DFT results

| compound | space group | case | functional | remark | result |
|---|---|---|---|---|---|
| tetragonal FePdPt₂ | P4/mmm, No. 123 | -0.75% uniaxial strain along [110] | GGA-PBEsol | without LO-TO splitting | ω_max(Γ) 221 cm⁻¹ |
| cubic NaAgSe | F-43m, No. 216 | - | HSE | - | theoretical direct band gap 1.075 eV |
| hexagonal CsZnP | P6₃/mmc, No. 194 | - | r²SCAN | - | hole effective mass (harmonic mean over directions) 0.221 m₀ |
| trigonal ordered In₀.₅Al₁.₅NAs | P3m1, No. 156 | - | MACE-MPA-0 (machine-learned potential) | - | Hill-averaged shear modulus G_H 33.16 GPa; Hill Young's modulus E_H 88.83 GPa; elastic constant C11 118.8 GPa; elastic constant C12 72.07 GPa; elastic constant C13 67.49 GPa; elastic constant C33 193.0 GPa |